First-principles data

the Bethe-Salpeter equation (on r2SCAN's bands, from G0W0's gap) gives K2(ClF4)(HF2) (P-1) (gap: G0W0) a calculated first bright exciton energy (based on the G0W0 gap) of 6.71 eV.
the Bethe-Salpeter equation (on r2SCAN's bands, from G0W0's gap) gives RbBa4B3N6 (Im-3m) (gap: G0W0) a calculated first bright exciton energy (based on the G0W0 gap) of 3.79 eV.
the Bethe-Salpeter equation (on r2SCAN's bands, from G0W0's gap) predicts that KSb(PO4)2 (R-3) (gap: G0W0) has a calculated first bright exciton energy (based on the G0W0 gap) of 5.75 eV.
the Bethe-Salpeter equation (on r2SCAN's bands, from G0W0's gap) gives Sr(HF)2(HF2)F (P1) (gap: G0W0) a calculated first bright exciton energy (based on the G0W0 gap) of 10.59 eV.
the Bethe-Salpeter equation (on r2SCAN's bands, from G0W0's gap) gives cesium persulfate (C2/m) (gap: G0W0) a calculated first bright exciton energy (based on the G0W0 gap) of 6.69 eV.
the Bethe-Salpeter equation (on r2SCAN's bands, from G0W0's gap) predicts that LuSbO3 (R3m) (gap: G0W0) has a calculated first bright exciton energy (based on the G0W0 gap) of 4.97 eV.